First-principles data

decomposition of adsorbed Al(C2H5)F2 to adsorbed AlF2 and adsorbed C2H5 on Al/Co-terminated CoAl(110)
functional: optB88-vdW//rev-vdW-DF2
remark: this method puts whole depositions too far uphill
reaction energy for separately adsorbed reactants and products: -0.03 eV

Ta-site Al in amorphous TaB2, avg. over sites
functional: RPBE on r2SCAN geometries
remark: not checked against measurements; a learned potential made the glass; sites were chosen for an easy hop of the host's atom
Eb(solute–V_Ta), neighbouring pair, positive for attraction: 0.10 eV
vacancy exchange barrier with a neighboring Ta vacancy: 0.60 eV
activation energy of the vacancy hop relative to that of Ta itself (difference in barriers minus vacancy binding): -1.32 eV

homogeneous gas-phase protolytic reaction between TiCl4 and N2H4 producing Ti(NH2NH)Cl3 and HCl
functional: transition-state theory with Eckart tunneling on ωB97M-V//ωB97X-D3(BJ)
remark: this method missed its lab check on rates
log₁₀[k∞(100 °C)/(cm³ molec⁻¹ s⁻¹)]: -16.0
log₁₀[k∞(200 °C)/(cm³ molec⁻¹ s⁻¹)]: -15.6
log₁₀[k∞(300 °C)/(cm³ molec⁻¹ s⁻¹)]: -15.4
log₁₀[k∞(400 °C)/(cm³ molec⁻¹ s⁻¹)]: -15.1

monoclinic hafnium dioxide (space group No. 14), Ir_Hf
functional: r2SCAN with HSE06 band edges
remark: spin-orbit coupling matters here, and is left out; less sure for a partly filled d or f shell; the carriers may be the host's own; a charge may not be stable; the host's gap may be too narrow
charge-state transition level (3+/2+) referenced to the VBM: 0.32 eV
charge-state transition level (3+/2+) under the CBM: 5.36 eV

As1 Ge1 Se1 (space group No. 52), B_i
functional: r2SCAN+rVV10 with HSE06 band edges
remark: a lower state may be missing; the guest may have taken a host atom's site
charge-state transition level (1+/1-) referenced to the VBM: 1.44 eV
charge-state transition level (1+/1-) under the CBM: 0.83 eV

gas-phase dissociative ionization e⁻ + Ga(iPr)2 → Ga(iPr)⁺ + iPr + 2 e⁻
functional: ωB97M-V//ωB97X-D3(BJ)
remark: not checked against measurements
0 K thermochemical threshold energy: 8.07 eV

isolated system of one neutral tin atom and one neutral tungsten atom, best candidate found for the electronic ground state
functional: scalar-relativistic r2SCAN
HOMO energy at 1.5 Å: -4.43 eV
HOMO energy at 1.6 Å: -4.17 eV
HOMO energy at 1.8 Å: -4.83 eV
HOMO energy at 2 Å: -4.63 eV
HOMO energy at 2.2 Å: -4.55 eV
HOMO energy at 2.4 Å: -4.48 eV

Ru2B3 (space group P63/mmc)
functional: RPBE
remark: not checked against measurements
SF, summed over both spins: 20.4 Å⁻²
Fermi velocity averaged over the Fermi surface: 6.67 ×10⁵ m/s
N(EF): 0.205 states/(eV atom)

breaking of the Si-N bond by NH2O⁻(aq) in SiN_x modeled as the cluster Si(NHSiH3)3-NH2, explicit solvation by 3 further H2O, 1 mol dm⁻³ etchant, by an associative mechanism
functional: ωB97M-V/C-PCM//B3LYP-D4
remark: this method missed its lab check
Gibbs free energy change for forming the third intermediate (adduct) from the isolated reactants at 25 °C: 38.6 kJ/mol
ΔG(TS4) vs. separated reactants (Si–N cleavage, 25 °C): 35.0 kJ/mol
ΔG(separated reactants → product complex) at 25 °C: -36.3 kJ/mol

gas-phase reaction Zn(OEt)2 → Zn(OEt) + OEt
functional: PBE0-D3(BJ)
remark: not checked against measurements
BDE at 298 K: 326.2 kJ/mol
entropy of reaction at 298 K and 1 bar: 190 J/(mol K)

3C-SiC (space group F-43m) doped with 1.5×10²¹ cm⁻³ In occupying 3.12% of the Si sites, non-SOC calculation, ordered array of neutral impurities, host at its undoped r2SCAN lattice constants
functional: HSE06 on r2SCAN geometries
remark: not checked against measurements
calculated intrinsic band gap of the host material: 2.223 eV

parallel bilayer of HfS2 sliding from AbC AbC to AbC BcA stacking, stacking sequence read from the bottom up, capital letters denote anions
functional: DFT-LDA
remark: not checked against measurements; the LDA lacks long-range dispersion
interlayer binding energy (in AbC AbC stacking): 12.46 meV/Å²

gas-phase reaction LaCp3 → LaCp2 + Cp
functional: CCSD(T)//PBE0-D3(BJ)
remark: not checked against measurements; a large T1 diagnostic
BDE at 298 K: 429.3 kJ/mol

β-trisilicon tetranitride, P_Si–P_Si complex, charge -1, spin 1/2, about C1 symmetry, nucleus: Si with 4 N at 1.73 to 1.76 Å, 2.99 Å from the atom with the most spin
functional: PBEsol on HSE06 geometries
remark: this charge is never the stable one; the isotropic part lacks core polarization
isotropic hyperfine interaction with the ²⁹Si nucleus: -38.3 MHz
anisotropic ²⁹Si hyperfine constant b (A∥ = a + 2b): -1.65 MHz

P42/nmc tetragonal Hf0.75Zr0.25O2, Al on 12.5% of cation sites, compensating O vacancies on 3.12% of O sites, zero stress, one Hf21Zr7Al4O62 special quasirandom structure (SQS)
functional: DFT (PBEsol)
remark: the same calculation in r2SCAN+rVV10 missed its lab check; the tetragonal cell is distorted, and is tetragonal only on average
one third of the trace of the static dielectric tensor at fixed strain: 30.8
smallest principal component of the clamped static dielectric tensor: 19.6
intermediate principal value of the clamped static dielectric tensor: 28.1
highest principal static k value at fixed strain: 44.7

monoclinic ZrO2(001) on amorphous SiO2, Zr atom (bonded to 7 O at 2.07 to 2.35 Å; 6.3 Å into the monoclinic ZrO2 from the interface) in a stack
functional: r2SCAN ΔSCF on HSE06 geometries
remark: atoms' shifts narrowly missed their lab check; one small model of the interface
Zr 3d XPS chemical shift from the mean line in the interior of the monoclinic ZrO2 layer: 0.00 eV